Calculated properties

Calculations on Al8PdHf2 (P4/mmm) with r²SCAN yield an ε2 at 3 eV excluding the intraband (Drude) term of 19 and an ε2 at 5 eV excluding the intraband (Drude) term of 11.
Calculations on Sn2Mg4Sr (P42/mnm) with r²SCAN yield an ε2 at 0.5 eV excluding the intraband (Drude) term of 34, an ε2 at 0.75 eV excluding the intraband (Drude) term of 30, an ε2 at 1 eV excluding the intraband (Drude) term of 25, an ε2 at 1.25 eV excluding the intraband (Drude) term of 21, an ε2 at 1.5 eV excluding the intraband (Drude) term of 30 and an ε2 at 2 eV excluding the intraband (Drude) term of 26.
Calculations on Ca3Ir2B (C2/c) with r²SCAN yield an ε2 at 3 eV excluding the intraband (Drude) term of 8.3 and an ε2 at 5 eV excluding the intraband (Drude) term of 5.1.
With r2SCAN+rVV10, we obtain for SnCaAs (P4/nmm) an ε2 at 3 eV excluding the intraband (Drude) term of 10 and an ε2 at 5 eV excluding the intraband (Drude) term of 8.7.
With r2SCAN+rVV10, we obtain for AgSbTe (C2/m) an ε2 at 0.5 eV excluding the intraband (Drude) term of 62, an ε2 at 0.75 eV excluding the intraband (Drude) term of 39, an ε2 at 1 eV excluding the intraband (Drude) term of 37, an ε2 at 1.25 eV excluding the intraband (Drude) term of 29, an ε2 at 1.5 eV excluding the intraband (Drude) term of 26 and an ε2 at 2 eV excluding the intraband (Drude) term of 28.
With r²SCAN, we obtain for AgPt4Pd5 (P4/mmm) an ε2 at 3 eV excluding the intraband (Drude) term of 11 and an ε2 at 5 eV excluding the intraband (Drude) term of 4.3.
With r2SCAN+rVV10, we obtain for Bi3Pt2 (R-3c) an ε2 at 3 eV excluding the intraband (Drude) term of 14 and an ε2 at 5 eV excluding the intraband (Drude) term of 5.6.
Calculations on AlPt6Pd2 (P42/mnm) with r²SCAN yield an ε2 at 3 eV excluding the intraband (Drude) term of 11 and an ε2 at 5 eV excluding the intraband (Drude) term of 5.4.